Computed values

[DFT-PBEsol] diffusion of silicon along a Σ7 (321)[-111] symmetrical tilt grain boundary in face-centered cubic aluminum (remark: the same calculation in r2SCAN missed its lab check): segregation energy from its most stable site in bulk Al (negative if bound) = -0.28 eV